r2SCAN+rVV10 on rescaled r2SCAN geometries gives Cl trapped at a vacancy of Mo in Mo2C (Pbcn, No. 60) (Cl coordinated by 3 Mo and 4 C, host C displaced from the lattice sites) (remark: not checked against measurements; the lowest interstitial has a host atom off its site, which may take a high barrier to reach; in the undisturbed crystal it would dissolve less, bind to vacancies more strongly and perhaps move faster) an Eb of interstitial Cl to the vacancy (no ZPE, Eb > 0 for attraction) of 4.12 eV and an energy released when the vacancy captures an interstitial Cl atom (positive if exothermic, with r²SCAN zero-point correction) of 4.13 eV.
PBEsol on rescaled r2SCAN geometries gives Cl trapped at a vacancy of Mo in MoN (Pnma) (Cl next to 5 Mo and 6 N, host N displaced off the lattice sites) (remark: not checked against measurements; the small cell strains the interstitial, raising its energy) an Eb of interstitial Cl to the vacancy (no ZPE, Eb > 0 for attraction) of 2.06 eV and an energy released when the vacancy captures an interstitial Cl atom (positive if exothermic, with r²SCAN zero-point correction) of 2.06 eV.
PBEsol on rescaled r2SCAN geometries predicts that Cl trapped at a vacancy of Nb in NbN (P-6m2, No. 187) (Cl coordinated by 6 N and 8 Nb) (remark: not checked against measurements; the small cell strains the interstitial, raising its energy) has an Eb of interstitial Cl to the vacancy (no ZPE, Eb > 0 for attraction) of 5.06 eV and an energy released when the vacancy captures an interstitial Cl atom (positive if exothermic, with r²SCAN zero-point correction) of 5.09 eV.
RPBE on rescaled r2SCAN geometries predicts that Cl trapped at a vacancy of Al in Ta2AlC (P6_3/mmc, No. 194) (Cl coordinated by 3 Ta) (remark: not checked against measurements) has an Eb of interstitial Cl to the vacancy (no ZPE, Eb > 0 for attraction) of 2.46 eV and an energy released when the vacancy captures an interstitial Cl atom (positive if exothermic, with r²SCAN zero-point correction) of 2.46 eV.